{"compound": "PuCl3", "space_group": "P63/m", "system": "(10-10) surface, ending in Cl over Cl and Pu", "method": "r²SCAN", "μ_loc (topmost Pu atoms) [μ_B]": 4.77}
{"compound": "MoF3", "space_group": "R-3c, #167", "system": "(10-14) slab, terminated by F over MoF", "method": "r²SCAN+U", "μ_loc (topmost Mo atoms) [μ_B]": 1.53}
{"compound": "Fe6AlSi", "space_group": "P4/mmm, #123", "system": "(112) slab, terminated by Fe6AlSi over Fe6AlSi", "method": "r²SCAN", "μ_loc (topmost Fe atoms) [μ_B]": 2.73}
{"compound": "Hf2VFe3", "space_group": "R-3m, #166", "system": "(01-12) slab, terminated by half a plane of VFe over Hf", "method": "r²SCAN", "μ_loc (topmost Fe atoms) [μ_B]": 2.39, "μ_loc (topmost V atoms) [μ_B]": 2.09, "μ_loc (topmost Hf atoms) [μ_B]": 0.33}